First-principles data

Ni5Si (Cmmm) by LDA+SOC → density of states within about 0.2 eV of the Fermi level 1.255 states/eV per atom, largest spin moment on one atom 0.001 μB
HfNb2MoC4 (C2/m), (010) surface, 6.3 Å film by optB88-vdW → density of states within about 0.2 eV of the Fermi level 0.443 states/eV per atom
TaCo4Al5 (P4/mmm), (110) surface, 4.0 Å film by r2SCAN → density of states within about 0.2 eV of the Fermi level 0.822 states/eV per atom
HfPdSi (P2_1/m), (010) surface, 7.8 Å film by r2SCAN → density of states within about 0.2 eV of the Fermi level 0.489 states/eV per atom